Within DFT (r2SCAN), Ga9HfSc2 (P4/mmm) is found to have a Sc-3d N(E_F) per eV per Sc atom of 0.45, a Hf-5d N(E_F) per eV per Hf atom of 0.50, a Ga-4s N(E_F) per eV per Ga atom of 0.10 and a Ga-4p N(E_F) per eV per Ga atom of 0.20.
Within DFT (r2SCAN), SnInTi6 (Amm2) is found to have a Ti-3d N(E_F) per eV per Ti atom of 1.03, an In-5s N(E_F) per eV per In atom of 0.010, an In-5p N(E_F) per eV per In atom of 0.29, a Sn-5s N(E_F) per eV per Sn atom of 0.008 and a Sn-5p N(E_F) per eV per Sn atom of 0.17.
SnCoAs (Pmn21) was studied in DFT (r2SCAN), where its Co-3d N(E_F) per eV per Co atom equals 0.66, its Sn-5s N(E_F) per eV per Sn atom equals 0.028, its Sn-5p N(E_F) per eV per Sn atom equals 0.44, its As-4s N(E_F) per eV per As atom equals 0.028 and its As-4p N(E_F) per eV per As atom equals 0.51.
Within r2SCAN+rVV10, PdRhSr6 (C2/m) is found to have a Sr-4d N(E_F) per eV per Sr atom of 0.54, a Rh-4d N(E_F) per eV per Rh atom of 0.11 and a Pd-4d N(E_F) per eV per Pd atom of 0.034.
Within r2SCAN+rVV10, Sr2La4Bi3N2 (I4/mmm) is found to have a Sr-4d N(E_F) per eV per Sr atom of 0.065, a La-5d N(E_F) per eV per La atom of 0.57, a La-4f N(E_F) per eV per La atom of 0.048, a Bi-6s N(E_F) per eV per Bi atom of 0.002, a Bi-6p N(E_F) per eV per Bi atom of 0.10 and a N-2p N(E_F) per eV per N atom of 0.032.
Ba2Pd4AgGe3 (P-4m2) was studied in DFT (r2SCAN), where its Ba-5d N(E_F) per eV per Ba atom equals 0.49, its Pd-4d N(E_F) per eV per Pd atom equals 0.27, its Ag-4d N(E_F) per eV per Ag atom equals 0.058, its Ge-4s N(E_F) per eV per Ge atom equals 0.043 and its Ge-4p N(E_F) per eV per Ge atom equals 0.72.
Within DFT (r2SCAN), GaRuCu2 (P4/mmm) is found to have a Cu-3d N(E_F) per eV per Cu atom of 0.11, a Ru-4d N(E_F) per eV per Ru atom of 0.96, a Ga-4s N(E_F) per eV per Ga atom of 0.050 and a Ga-4p N(E_F) per eV per Ga atom of 0.15.
Within DFT (r2SCAN), PtCo3Sc4 (R-3m) is found to have a Sc-3d N(E_F) per eV per Sc atom of 0.31, a Co-3d N(E_F) per eV per Co atom of 0.13 and a Pt-5d N(E_F) per eV per Pt atom of 0.062.